Calculated properties

Crystal	Symmetry	System	Theory	Remark	Calculated lowest direct band-gap energy E_dir [eV]	experiment
FeOCl-type titanium nitride bromide	-	+1.5% biaxial strain in (001), no Poisson relaxation	LDA	-	0.407	-
cristobalite-type germanium dioxide	No. 92	under uniaxial strain of +1% in the [110] direction	LDA	-	3.024	unstrained GeO2 (rutile, P42/mnm): band gap 4.6 eV
CdAs2O6	P-31m	+3% biaxial strain in the (0001) plane	GW (G0W0@PBE)	-	3.413	-
ZrSnS4	Pc	-	r²SCAN	-	0.996	-
CaPbTi2O6	P4/mmm	at 4 GPa	LDA	-	2.092	-
4H-zinc sulfide	-	-	GW (G0W0@PBE)	-	3.109	band gap 3.85 eV (4H)
ordered CdS0.5Te0.5	No. 160	-	LAK	-	0.599	-
ordered In1.5Al0.5O3	No. 146	ε_biax = +1.6% in the (0001) plane	r²SCAN	-	2.099	-
ordered Mg0.5Hg0.5S0.25Te0.75	No. 25	-	r²SCAN	-	0.765	-
lithium zirconium nitride	No. 164	-	GGA-PBE	-	2.385	-
hafnium disulfide	No. 227	+2% biaxial strain in (111), no Poisson relaxation	PBE0@PBE	-	2.287	-
ordered RuGe0.25Si0.75	No. 146	-	GW (G0W0@PBE)	doubtful: the step to a band edge, which was taken from another method's bands, may not hold here	0.364	-